Task: estimate the transition-state theory with Eckart tunneling on ωB97M-V//ωB97X-D3(BJ) result for the reaction of AlH(CH₃)₂ with CH₃CH₂OH to form Al(CH₃CH₂O)(CH₃)₂ and H₂ in the gas phase (remark: this method missed its lab check on rates; overstated, as the saddle lies below the reactants).
Answer: base-10 logarithm of the high-pressure-limit probability of reaction per collision at 100 °C -1.1, base-10 logarithm of the high-pressure-limit probability of reaction per collision at 200 °C -2.0, base-10 logarithm of the high-pressure-limit probability of reaction per collision at 300 °C -2.6 and base-10 logarithm of the high-pressure-limit probability of reaction per collision at 400 °C -3.0

Q: What does r2SCAN+rVV10 give for Mo at the Ge position in ordered GeSe₀.₂₅S₀.₇₅ (P1̄) (ordered alloy, Wyckoff position 2i, coordinated by 3 S at an average distance of 2.44 Å)?
A: The Bader charge of the Mo atom in charge state +1 is 1.28 e, the Bader charge of the Mo atom in charge state 0 is 1.09 e, the Bader charge of the Mo atom in charge state -1 is 0.94 e and the Bader charge of the Mo atom in charge state -2 is 0.82 e.

Q: What does DFT (r2SCAN) give for the 36 Zn atoms in amorphous oxide of Ga and Zn in the atomic ratio 1:1 (defect-free, melt-quenched sample 7) (remark: not checked against measurements; a learned potential made the glass)?
A: The SD over atoms of the Zn 1s chemical shift (initial state) is 0.28 eV, the initial-state min(EB) − ⟨EB⟩ for Zn 1s is -0.86 eV and the highest Zn 1s binding energy shift from the atoms' average in the initial-state approximation is 0.49 eV.

Task: estimate the r2SCAN+rVV10 on r2SCAN geometries result for the recoil ejection of O from the surface of bare bixbyite In2O3(111) (outermost O atom with 3 O-In bonds to the surface, recoil along the outward surface normal, 1.78 nm² cell, 0 K) (remark: not checked against measurements; not converged with the k-mesh).
Answer: unrelaxed removal energy of neutral O (all atoms fixed) 6.03 eV

Task: estimate the r2SCAN+rVV10//rev-vdW-DF2 result for CH₃CH₂I(ads) → CH₃CHI(ads) + H(ads) on Ru(0001) with 1.3 nm⁻² of preadsorbed 2,4-dimethylpentadienyl (1.59 nm² cell, dmpd: 2,4-dimethylpentadienyl) (remark: the same calculation in rev-vdW-DF2 missed its lab check on clean surfaces' barriers; only an estimate, as no saddle converged; further bonds break past the saddle).
Answer: ETS − EIS, with the adsorbed reactant as initial state 0.89 eV and activation energy of the reverse reaction from the separately adsorbed products 0.94 eV

Task: estimate the HSE06-D3(BJ)//r2SCAN+rVV10 with a ωB97M-V cluster correction result for the etch step (*Ge)(*GeF)GeF2 + HCl(g) → (*Ge)GeClF2 + *GeHF (HCl breaking the Ge-Ge chain bond; once the site has reacted with 1 F2) on fluorine-terminated germanium (110) with one Ge-F bond per top-layer atom (A_cell = 1.36 nm²) (remark: r2SCAN+rVV10 missed its lab check on barriers).
Answer: E(TS) − E(adsorbed reactants) 1.70 eV, relative TS energy (separated reactants = 0) 1.34 eV and energy barrier for the reverse reaction 1.68 eV

Task: estimate the r2SCAN+rVV10//rev-vdW-DF2 result for the reaction Mo(cyclo[CCHCHCHCHCH])(C6H6)* → Mo(C6H6)* + cyclo[CCHCHCHCHCH]* on Si-terminated Mo5Si3(110) (remark: this method puts whole depositions too far uphill).
Answer: ΔE of reaction with adsorbates at infinite separation -0.64 eV

Task: estimate the rev-vdW-DF2 result for an ordered monolayer of the thiol C11H25NS (R-SH → RS* + ½ H2, R = 11-aminoundecyl) on (111) face of bare nickel (5.5 molecules/nm², 2 per cell) (remark: this kind of calculation missed its lab check; such changes were mostly too negative).
Answer: overlayer-induced change in work function ΔW -1.68 eV

Q: What does r2SCAN+rVV10//rev-vdW-DF2 give for SiH(CH₃)₃* → Si(CH₃)₃* + H* on Ir(111) precovered with 7.8 CH₃/nm² (slab cell with a surface area of 1.03 nm²) (remark: the same calculation in rev-vdW-DF2 missed its lab check on clean surfaces' barriers; the barrier may be too high, as the path starts above the reactants' lowest state; the layer rearranges into a higher form than its reference, and a lower one may exist; the clean surface's value is doubtful)?
A: The ΔETS relative to the clean surface (gas-phase reference for both) is 1.27 eV.

Q: What does binary-encounter-Bethe (BEB) theory on G0W0 levels//ωB97X-D3(BJ) give for gaseous W(OMe) (name: methoxotungsten) (remark: not checked against measurements; a ground state's spin is unsure)?
A: The electron-impact TICS at 8 eV is 0.426 Å², the electron-impact TICS at 10 eV is 1.73 Å², the electron-impact TICS at 12 eV is 2.90 Å², the electron-impact TICS at 15 eV is 4.60 Å², the electron-impact TICS at 20 eV is 7.01 Å² and the electron-impact TICS at 30 eV is 9.93 Å².

Task: estimate the DD-PBE0 + transition-state theory with r2SCAN prefactors result for substitutional Cl on the O site in amorphous In-Zn-O (In:Zn = 5:1) (averaged over sites) (remark: a learned potential made the glass; not checked against measurements; a lower hop is often missed; one hop doesn't show how mobile it is).
Answer: log10 ν for the lowest-barrier Cl move to another site, ν in s⁻¹, q = +1, at 100 °C -13.9, log10 ν for the lowest-barrier Cl move to another site, ν in s⁻¹, q = +1, at 250 °C -6.1 and log10 ν for the lowest-barrier Cl move to another site, ν in s⁻¹, q = +1, at 400 °C -1.9

Task: estimate the HISS result for Y at the Zr position neighboring a H interstitial in ordered Hf₀.₅Zr₀.₅O₂ (Pc) (net magnetization 1 μB (q = +1), 0 μB (q = 0), metastable geometry for q = 0) (remark: the same atoms are lower as another defect).
Answer: configuration-coordinate difference ΔQ between the q = +1 and q = 0 equilibrium geometries 3.39 amu^½ Å and largest shift in atomic position between the relaxed +1 and 0 charge states 0.17 Å

Q: What does r2SCAN+rVV10 give for the ligand transfer F* + PCl3 → Cl* + PFCl2, which hands Cl to a top Hf atom (originally bonded to 5 F and 3 O) on F-covered monoclinic HfO₂(1̄11), 18.3 F atoms/nm² (1.31 nm² slab cell) (remark: other bonds change too; the product has a lower form; the starting site has a lower form; the surface is metastable, as it has a lower form)?
A: The change in zero-point energy from the separated reactants to the separated products is 0.01 eV.

Q: What does RPBE on r2SCAN geometries give for Ag at the B position in tantalum boride TaB₂ (P6/mmm) (remark: not checked against measurements)?
A: The heat of solution of silver (references: bulk Ag and bulk B) is 4.70 eV.

Q: What does hybrid DFT (HSE06) give for N_O-H complex near the a-Al₂O₃/a-InGaZnO₄ interface (depth in a-InGaZnO₄ = 2.5 Å, relative to interface 1) (remark: one site in one model; includes a wider rearrangement of the stack; the passivant doesn't stay bonded at the defect; an unsure charge correction; not checked against measurements)?
A: The H binding energy relative to interstitial H 4.7 Å into a-InGaZnO₄, positive if bound, EF at the VBM of a-InGaZnO₄ is -0.45 eV and the binding energy (positive if bound) relative to interstitial H 4.7 Å into the amorphous InGaZnO₄, Fermi level at mid-gap of amorphous InGaZnO₄ is -0.45 eV.

Q: What does rev-vdW-DF2 give for the band of the bend of SiH bonded to three Si (the higher in wavenumber of 2 such; 2 modes per cell) at the reacting site after the step Ge2H6(g) → GeH3* + GeH3* (at two bonded surface atoms (bare Ge and bare Ge)) on otherwise H-saturated Si(110) surface (1.3 nm² per periodic cell) (remark: the product may have lower forms)?
A: The intensity-weighted band centre (harmonic) is 630 1/cm.